1. Ti3NbMo4 (P4/mmm): r2SCAN density 8.056 g/cm^3, average distance from each atom to its closest neighbor 2.748 Å, cell length a 4.488 Å, unit-cell parameter c 6.347 Å, avg. NN distance at the Ti site (8 neighbors) 2.749 Å
2. orthorhombic Al4ZrGeS10 (Amm2), (100) in-plane biaxial strain of +1%: PET-OMAD-S (machine-learned potential) mean atomic volume 21 Å³ per atom
3. HfV2TiN2 (Pm): r2SCAN (remark: doubtful: the cell's symmetry or starting geometry may have kept it from a lower structure) near-Fermi-level density of states (DOS, window half-width ≈ 0.2 eV) 0.674 states/eV per atom
4. trigonal zinc monosulfide (P3m1), -2.4% biaxial strain parallel to (11-20), zero out-of-plane strain: Stillinger-Weber (force field) strain energy per atom 16.02 meV atom⁻¹, average in-plane stress (tensile positive) -6.426 GPa